Calculated properties

According to r2SCAN with HSE06 band edges, K on Zr's site in monoclinic ZrO2 in P21/c (remark: the carriers may be the host's own; a charge may not be stable; the host's gap may be too narrow; the carriers probably lie mostly on the host's atoms) has a (+/0) defect level above the top of the valence band of 0.31 eV and a (+/0) defect level below the bottom of the conduction band of 4.90 eV.
According to HISS, the H interstitial in α-Ge (net spin 0 μB at charge +1 and 1 μB at charge 0) (remark: one charge is never the lowest (negative U); this method missed its lab check) has a (+/0) defect level above the top of the valence band of 0.90 eV and a (+/0) defect level below the bottom of the conduction band of 0.16 eV.
At the rev-vdW-DF2 level, Te adsorbed on free-standing single-layer 2H-WS2 (remark: such values missed their lab check) shows a (+/0) defect level above the top of the valence band of -0.25 eV, a (+/0) defect level below the bottom of the conduction band of 2.11 eV, a defect level ε(+1/0) with respect to the vacuum level of -6.18 eV, a (0/-) defect level above the top of the valence band of 2.11 eV, a (0/-) defect level below the bottom of the conduction band of -0.25 eV and a defect level ε(0/-1) with respect to the vacuum level of -3.82 eV.
According to G0W0@r2SCAN + r2SCAN relaxation energies, the Zn interstitial in zircon-type HfO4Si (remark: a lower state may be missing; the host's gap may be too narrow; the carriers probably lie mostly on the host's atoms; a doubtful quasiparticle; not converged with the cell's size; not checked against measurements) has a (2+/0) defect level above the top of the valence band of 5.61 eV.
According to HISS, Re on Ga's site in InGaZnO4 in P2/m (with its cations ordered, net spin 1 μB at charge +3 and 2 μB at charge +2) (remark: this method missed its lab check) has a (3+/2+) defect level above the top of the valence band of 1.45 eV and a (3+/2+) defect level below the bottom of the conduction band of 2.60 eV.
According to dielectric-dependent range-separated hybrid r2SCAN, Cl_Se defect in a free-standing 1T-ZrSe2 monolayer (remark: a shallow level, mostly set by the cell's size; depends on the cell's size; such values missed their lab check) has a (+/0) defect level above the top of the valence band of 1.30 eV, a (+/0) defect level below the bottom of the conduction band of 0.52 eV and a defect level ε(+1/0) with respect to the vacuum level of -5.19 eV.
According to r2SCAN with HSE06 band edges + a polaron self-interaction correction, a Mg-on-Y substitution in cubic O3Y2 (on the 24d site with 6 O neighbours at a mean 2.28 Å) (remark: a charge may not be stable; the host's gap may be too narrow; the carriers probably lie mostly on the host's atoms; this method missed its lab check) has a (0/-) defect level above the top of the valence band of 1.34 eV and a (0/-) defect level below the bottom of the conduction band of 4.32 eV.
At the HSE06 level, In on Al's site in Al7BN8 in Cm (an ordered alloy, on the 4b site with 4 N neighbours at a mean 1.90 Å) (remark: a charge may not be stable; the host's gap may be too narrow) shows a (3+/2+) defect level above the top of the valence band of 0.15 eV and a (3+/2+) defect level below the bottom of the conduction band of 4.91 eV.